Computed values

compound; space group; system; functional; remark; result
LiNbWO6; P-421m; electrons; HSE06 + SOC; -; "Seebeck coefficient (1e+18 cm⁻³ doping, 300 K) -729 uV/K; Seebeck coefficient (1e+19 cm⁻³ doping, 300 K) -531 uV/K; Seebeck coefficient (1e+20 cm⁻³ doping, 300 K) -338 uV/K; Seebeck coefficient (1e+21 cm⁻³ doping, 300 K) -164 uV/K"
KInO; C2/m; -; r²SCAN+rVV10; -; volume 22.2 Å³/atom
orthorhombic Ru2Si3; -; -; r²SCAN + SOC; The undoped crystal's own electrons and holes change the coefficient by 10 μV/K or more up to 10¹⁸ per cm³ at 900 K, and the second set's often at heavier doping and lower temperature too. Those values hang on the gap, and on giving electrons and holes the same relaxation time. HSE06 gives these bands a gap of 1.08 eV; "Seebeck coefficient S of the undoped material at 600 K 313 uV/K; Seebeck coefficient S of the undoped material at 900 K 193 uV/K"
ZnHgS2; P-4m2, no. 115; holes; r²SCAN + SOC; The undoped crystal's own electrons and holes change the coefficient by 10 μV/K or more up to 10¹⁸ per cm³ at 900 K, and the second set's often at heavier doping and lower temperature too. Those values hang on the gap, and on giving electrons and holes the same relaxation time. r2SCAN usually makes a gap too narrow. HSE06 gives these bands a gap of 1.54 eV; "Seebeck coefficient (1e+18 cm⁻³ doping, 300 K) 523 uV/K; Seebeck coefficient (1e+19 cm⁻³ doping, 300 K) 328 uV/K; Seebeck coefficient (1e+20 cm⁻³ doping, 300 K) 148 uV/K; Seebeck coefficient (1e+21 cm⁻³ doping, 300 K) 53 uV/K"
TiAl2; I41/amd; -; r²SCAN; -; bulk resistivity at room temperature 17.0 uOhm cm
Ge8Se7S; P-1, no. 2; -; r²SCAN+rVV10; -; "Δa/a (%) per 1% ΔV/V 0.15; relative change in lattice constant b (%) for a volume expansion of 1% 0.15; % change in c per 1% change in cell volume 0.38"
CeLi8O6; R-3, no. 148; for T = 300 K; r²SCAN; -; "lattice thermal conductivity κ_L in the a direction 3.1 W/(m K); κ_ph ∥ b 3.1 W/(m K); c-axis phonon thermal conductivity k_ph 3.1 W/(m K)"
MgBaO2; Cmcm, no. 63; -; r²SCAN; -; "ε_∞ 3.60; ionic dielectric constant ε_ion 12.4; refractive index 1.90; double refraction 0.020; normal-incidence reflectivity from ε_∞ 0.096; electronic polarizability volume 6.97 Å³ per formula unit"